Calculated properties

Task: estimate the GGA-PBEsol result for a neutral niobium monovacancy (site 1 of 2) in rhombohedral HfNb₃C₄ (#166) (32-atom supercell).
Answer: density of states within about 0.4 eV of the Fermi level 0.305 states/eV per atom

Task: estimate the r²SCAN result for substitutional phosphorus on the germanium site (3-fold site) in trigonal SnSi₅C₄Ge₂ (#156) (doped with 12.5% phosphorus).
Answer: density of states within about 0.4 eV of the Fermi level 0.172 states/eV per atom

Q: What does PET-OMAD-S (machine-learned potential) give for tetragonal Pb₄Sn₄S₄TeSe₃ (#139)?
A: The shear modulus (Hill average) is 23.62 GPa, the Young's modulus (Hill average) is 61.46 GPa and the highest zone-centre vibration of the computed cell is 208.1 cm⁻¹.

Q: What does GGA-PBE give for substitutional sulfur on the phosphorus site (next to 3 Al and 1 P) in rhombohedral GaAlP₂ (#160) (site fraction 1/14)?
A: The substitution energy is 0.27 eV.